HfCuSn [P-62m] by OFR2 (remark: doubtful: it includes the strain energy of another functional's geometry) -> relative total energy (P63mc phase taken as zero) 59.27 meV atom⁻¹
2H-SiC [P63mc], started as wurtzite by RPA@r2SCAN -> relative total energy (P63mc phase taken as zero) 2.77 meV atom⁻¹
ScAgNiGa [P-6m2] by TM (remark: doubtful: it includes the strain energy of another functional's geometry) -> relative total energy (P63mc phase taken as zero) 7.19 meV atom⁻¹
rhombohedral InGeP [#160] by r2SCAN+D3(BJ) (remark: doubtful: it includes the strain energy of another functional's geometry) -> relative total energy (P63mc phase taken as zero) 4.68 meV atom⁻¹